First-principles data

Calculations on a (010)-oriented surface of Pd4Ni2Ge2Si (Amm2) (d_slab = 5.4 Å) with PBEsol yield a surface energy γ of 1.82 J/m^2. With r2SCAN, we obtain for a (100)-oriented surface of SrCuZn3 (Cmcm) (d_slab = 12.0 Å) a work function of 3.54 eV. With LDA, we obtain for Cu2I4BrCl (Pm) a theoretical energy band gap of 0.40 eV. Calculations on a sheet of PbZnSeTe with PBEsol (remark: doubtful) yield an ionization energy of 5.59 eV. Calculations on a (001)-oriented surface of TiGa (I4_1/amd) (d_slab = 19.2 Å) with LDA (remark: doubtful: it includes the strain energy of another functional's geometry) yield a surface energy γ of 1.60 J/m^2. Calculations on a F substitutional on O (6-fold site) in BaNi2Sn2O7 (I4/mmm) (1 of 14 replaced) with r2SCAN (remark: not the ground state) yield a unit-cell edge length a of 4.166 Å, a unit cell dimension c of 17.21 Å, an avg. dopant–NN distance (2 neighbors) of 2.191 Å and a relative variation of the volume per atom of 2.078 %. Calculations on BaAlSnH (P3m1) with HSE06 yield a theoretical maximum bandgap in the neighbourhood of the Fermi energy of 1.088 eV and a theoretical E_LUMO − E_HOMO of 1.088 eV. With r2SCAN+D3(BJ), we obtain for TiMoReS6 (Cm) a unit-cell edge length a of 15.27 Å, a length of lattice vector b of 3.188 Å, a unit cell dimension c of 7.088 Å, a D_calc of 5.384 g/cm3, an average distance from each atom to its closest neighbor of 2.385 Å and a conventional-cell β of 111.0 degrees. With r2SCAN+D3(BJ)-ATM, we obtain for the (110) surface of MoO2 (Fm-3m) (8.7 Å film) a surface energy γ of 1.99 J/m^2. With r2SCAN+D3(BJ)-ATM, we obtain for a neutral S interstitial in CdZn7S7Se (Pm) (32 atoms per supercell, pure elements as reference) a defect formation enthalpy ΔHf of 1.93 eV. With LDA, we obtain for V substituting for Y (site 2 of 2) in YSi3 (I4/mmm) (1 in 8) (remark: doubtful) a ΔE_sub of 3.03 eV. With HSE06, we obtain for Pd8Te (I4/mmm) (remark: doubtful: it includes the strain energy of another functional's geometry) a formation energy of -0.24 eV per atom. Calculations on a (100)-oriented surface of Rb2PdH4 (I4/mmm) (d_slab = 12.0 Å) with AM05 (remark: doubtful: it includes the strain energy of another functional's geometry) yield a surface energy γ of 0.22 J/m^2. With r2SCAN, we obtain for Ba3NiRu2Ir3As6 (F222) a volume of 21.3 Å^3/atom. With PET-OMAD-S (machine-learned potential), we obtain for SrIn2P2 (R-3m) a bulk modulus of 54 GPa. With r2SCAN, we obtain for the neutral P vacancy (site 5 of 6) in Al7P6As (R3m) (56 atoms per supercell, pure elements as reference) a defect formation enthalpy ΔHf of 4.53 eV. Calculations on CoC (Fm-3m) with PBEsol yield a ν (Hill average) of 0.396, a longitudinal wave velocity of the polycrystalline aggregate of 7.652 km/s, a shear sound speed (polycrystalline) of 3.181 km/s and a Debye temperature derived from elastic moduli of 541.1 K. With r2SCAN, we obtain for Ti5Zn4Ga (P4/mmm) a volume of 15.2 Å^3/atom. With PBEsol, we obtain for Y2Ru3CoSi4 (P-4m2) a near-Fermi-level density of states (DOS, window half-width ≈ 0.4 eV) of 0.504 states/eV per atom. Calculations on a (11-20) film of CaCu2Al (about 10 Å thick) with HSE06 yield a theoretical energy band gap of 0.00 eV. With HSE06, we obtain for a (010)-oriented surface of Sr2IrGa2 (C2/m) (d_slab = 6.5 Å) a theoretical energy band gap of 0.00 eV. Calculations on HgZn2SeTe2 (Cm) with r2SCAN yield a unit-cell edge length a of 22.44 Å, a length of lattice vector b of 4.323 Å, a unit cell dimension c of 7.531 Å and a conventional-cell β of 109.2 degrees. Calculations on Cs2OsO2Cl4 (I4/mmm) with r2SCAN+rVV10 yield a directionally averaged hole effective mass (harmonic mean) of 2.393 mₑ. With HSE06, we obtain for Ni4Cu (C2/m) (remark: doubtful: the cell isn't fully relaxed) a theoretical energy band gap of 0.00 eV. Calculations on a neutral B interstitial in MgZr3N (Pmmm) (30-atom cell) with HSE06 yield a near-Fermi-level density of states (DOS, window half-width ≈ 0.4 eV) of 0.383 states/eV per atom. Calculations on a (110) film of ScZrPtPd (about 9 Å thick, with Ag for the outermost Pd) with PBEsol yield an average distance from each atom to its closest neighbor of 2.712 Å, a thickness between the outermost atoms of 7.427 Å and a distance from a substituted site to the nearest host atom in the film of 2.893 Å. With HSE06, we obtain for a (010)-oriented surface of Pd8AgZn2 (Immm) (d_slab = 10.3 Å) (remark: doubtful: it includes the strain energy of another functional's geometry) a surface energy γ of 1.40 J/m^2. Calculations on Au substituting for Pt in LaPtPdGa2 (Cmme) (1 in 6) with r2SCAN yield a near-Fermi-level density of states (DOS, window half-width ≈ 0.4 eV) of 0.575 states/eV per atom. With SOGGA, we obtain for neutral Ru on the Al site (next to 6 Al, 4 Cu and 4 Ru) in Ru2Co2CuAl5 (P4/mmm) (40 atoms per supercell) a near-Fermi-level density of states (DOS, window half-width ≈ 0.4 eV) of 0.549 states/eV per atom. With PBEsol, we obtain for a Ge substitutional on vanadium in orthorhombic vanadia (Pmmn) (1 of 8 replaced) a net spin magnetization integrated over the cell of 1 μ_B and a largest atomic spin magnetic moment of 0.628 μ_B. With r2SCAN, we obtain for VNi (Pmma) a spin polarization near EF of 2.73 % and a largest atomic spin magnetic moment of 0.511 μ_B. Calculations on a (100)-oriented surface of CaIn2Ga2 (I4/mmm) (d_slab = 4.6 Å) with mTASK yield a work function of 3.75 eV.